Task: estimate the PET-OMat-S (machine-learned potential) result for Hg3STe2 (I-4m2).
Answer: compression modulus 36 GPa

Task: estimate the vdW-DF3-opt1 result for V3ScB8 (P6/mmm).
Answer: average DOS within approximately ±0.4 eV of the Fermi level 0.309 states/eV per atom

Q: What does r²SCAN give for oxygen at the nitrogen position (O_N) (next to 6 Ti) in TiVCN (R3m) (1 in 8)?
A: The average DOS within approximately ±0.4 eV of the Fermi level is 0.479 states/eV per atom.

Q: What does GGA-PBEsol give for antimony at the scandium position (Sb_Sc) in NiAs-type scandium monotelluride (1 in 18) (remark: doubtful)?
A: The substitutional energy is 3.63 eV.